Compound	Symmetry	Case	Method	Remark	Result
thorium dioxide	Pnma	(001) surface plane	r2SCAN meta-GGA	-	χ (same functional as the slab calculation) 1.02 eV; ionisation potential (IP) with the slab's exchange-correlation functional 5.10 eV
Se defect in Al₄₈N₄₈ (+1.8% strain)	-	-	HSE (32% exact exchange)	-	formation energy ΔEf from strain-free parent binaries 5 meV per cation
Ba3Sc2O5Cl2	I4/mmm	-	r2SCAN+rVV10	-	net spin moment 0.00 Bohr magnetons per atom
BaCd₂P₂	P-3m1	-	r2SCAN+rVV10	-	ΔEf -0.76 eV per atom
Nb₃Os₂CuSn₃	Imm2	-	r2SCAN meta-GGA	-	calculated density 10.13 g/cm3; signed distance to the hull of all other phases (positive above) -2 meV/atom; cohesive energy 5.63 eV per atom
palladium tetrafluoride	I4₁md	-	r2SCAN, with faces that a learned potential relaxed and DFT didn't	-	E_form of a 5 nm particle from MLFF-relaxed slabs not re-relaxed in DFT -1.294 eV per atom
Nd3AlTi3O12	P1	-	r2SCAN meta-GGA	4f moments left out	net spin moment 0.00 Bohr magnetons per atom
SrYPd₂	Pmmn	-	DFT-LDA	-	calculated density 7.02 g/cm3; density of states at the Fermi level 0.57 per eV per atom